First-principles data

- bare α-quartz SiO2(0001), closed by siloxane bridges, gain peak (mostly the symmetric C-H stretch of CH3 bonded to C) in the infrared difference spectrum (after less before, reacting groups only, field normal to the surface, 20 cm-1 line width) of the step Hf(NEtMe)4 → Hf(NEtMe)3* + NEtMe*, cell area 1.4 nm²: r2SCAN+rVV10 (remark: such values missed their lab check in r2SCAN+rVV10; the product may have lower forms) harmonic vibrational frequency 3014 1/cm